Calculated properties

1. TaNi2Cu in I4/mmm, #139: GGA-PBEsol bulk resistivity × MFP, directional mean 18.96 10⁻¹⁶ Ω m², in-plane ρλ product 20.21 10⁻¹⁶ Ω m², bulk resistivity × MFP, c direction 16.86 10⁻¹⁶ Ω m², Poisson's ratio (Voigt–Reuss–Hill average) 0.347, speed of sound (longitudinal, polycrystalline) 5.195 km/s, shear sound speed (polycrystalline) 2.515 km/s
2. LaPt2Ga in R-3m, #166: GGA-PBEsol bulk resistivity × MFP, directional mean 12.42 10⁻¹⁶ Ω m², in-plane ρλ product 11.01 10⁻¹⁶ Ω m², bulk resistivity × MFP, c direction 16.73 10⁻¹⁶ Ω m², Poisson's ratio (Voigt–Reuss–Hill average) 0.354, speed of sound (longitudinal, polycrystalline) 3.631 km/s, shear sound speed (polycrystalline) 1.728 km/s
3. Rh2Cu3 in R-3m, on the lattice of Au2Cu3: r²SCAN bulk resistivity × MFP, directional mean 9.854 10⁻¹⁶ Ω m², in-plane ρλ product 10.79 10⁻¹⁶ Ω m², bulk resistivity × MFP, c direction 8.398 10⁻¹⁶ Ω m²
4. Ru2AlP in P4/mmm, #123: GGA-PBEsol bulk resistivity × MFP, directional mean 15.49 10⁻¹⁶ Ω m², in-plane ρλ product 13.17 10⁻¹⁶ Ω m², bulk resistivity × MFP, c direction 23.90 10⁻¹⁶ Ω m², Poisson's ratio (Voigt–Reuss–Hill average) 0.298, speed of sound (longitudinal, polycrystalline) 6.871 km/s, shear sound speed (polycrystalline) 3.685 km/s
5. La2InGa in P4/mmm: GGA-PBEsol bulk resistivity × MFP, directional mean 24.34 10⁻¹⁶ Ω m², in-plane ρλ product 23.98 10⁻¹⁶ Ω m², bulk resistivity × MFP, c direction 25.11 10⁻¹⁶ Ω m², Poisson's ratio (Voigt–Reuss–Hill average) 0.308, speed of sound (longitudinal, polycrystalline) 3.570 km/s, shear sound speed (polycrystalline) 1.880 km/s
6. ZrTiPt in I4mm, #107: GGA-PBEsol bulk resistivity × MFP, directional mean 12.32 10⁻¹⁶ Ω m², in-plane ρλ product 11.24 10⁻¹⁶ Ω m², bulk resistivity × MFP, c direction 15.26 10⁻¹⁶ Ω m², Poisson's ratio (Voigt–Reuss–Hill average) 0.326, speed of sound (longitudinal, polycrystalline) 4.818 km/s, shear sound speed (polycrystalline) 2.448 km/s
7. CuSiP2 in P-4m2, #115: GGA-PBEsol bulk resistivity × MFP, directional mean 19.07 10⁻¹⁶ Ω m², in-plane ρλ product 16.04 10⁻¹⁶ Ω m², bulk resistivity × MFP, c direction 30.64 10⁻¹⁶ Ω m², Poisson's ratio (Voigt–Reuss–Hill average) 0.327, speed of sound (longitudinal, polycrystalline) 6.589 km/s, shear sound speed (polycrystalline) 3.342 km/s
8. Y2CuAl in P4/mmm, #123: GGA-PBEsol bulk resistivity × MFP, directional mean 17.40 10⁻¹⁶ Ω m², in-plane ρλ product 22.71 10⁻¹⁶ Ω m², bulk resistivity × MFP, c direction 11.86 10⁻¹⁶ Ω m², Poisson's ratio (Voigt–Reuss–Hill average) 0.270, speed of sound (longitudinal, polycrystalline) 4.889 km/s, shear sound speed (polycrystalline) 2.744 km/s
9. HfZrInAl in P4mm: GGA-PBEsol bulk resistivity × MFP, directional mean 10.93 10⁻¹⁶ Ω m², in-plane ρλ product 8.369 10⁻¹⁶ Ω m², bulk resistivity × MFP, c direction 28.14 10⁻¹⁶ Ω m², Poisson's ratio (Voigt–Reuss–Hill average) 0.277, speed of sound (longitudinal, polycrystalline) 4.637 km/s, shear sound speed (polycrystalline) 2.577 km/s
10. HfPdAl2 in P4/mmm, #123: GGA-PBEsol bulk resistivity × MFP, directional mean 11.83 10⁻¹⁶ Ω m², in-plane ρλ product 11.83 10⁻¹⁶ Ω m², bulk resistivity × MFP, c direction 11.82 10⁻¹⁶ Ω m², Poisson's ratio (Voigt–Reuss–Hill average) 0.283, speed of sound (longitudinal, polycrystalline) 5.177 km/s, shear sound speed (polycrystalline) 2.848 km/s
11. CaCu5 in F-43m, #216, at the lattice parameters of LaCu5: r²SCAN (remark: doubtful: two programs disagree under PBEsol) bulk resistivity × MFP, directional mean 12.24 10⁻¹⁶ Ω m²
12. LaPdGaAl in R3m: GGA-PBEsol bulk resistivity × MFP, directional mean 16.14 10⁻¹⁶ Ω m², in-plane ρλ product 12.70 10⁻¹⁶ Ω m², bulk resistivity × MFP, c direction 35.26 10⁻¹⁶ Ω m², Poisson's ratio (Voigt–Reuss–Hill average) 0.294, speed of sound (longitudinal, polycrystalline) 4.561 km/s, shear sound speed (polycrystalline) 2.463 km/s